DFT results

Crystal, Case, Method, Transition-state interatomic distance of the As–Al bond made in the reaction [Å], Transition-state interatomic distance of the H–Sb bond made in the reaction [Å], Transition-state interatomic distance of the As–H bond broken in the reaction [Å], Minimum possible magnitude of the imaginary frequency at the saddle point [cm^-1]
clean AlSb (110), "reaction AsH3(g) → AsH2* + H* (dissociative adsorption; AsH2 goes to the Al atom and H to the Sb atom) at two bonded surface atoms (bare Al and bare Sb), 1.61 nm² supercell", r²SCAN+rVV10, 2.56, 2.06, 2.09, 504